B2 IrAl (space group Pm-3m) was studied in DFT (r2SCAN), where its electrical resistivity at 300 K equals 3.3 μΩ-cm.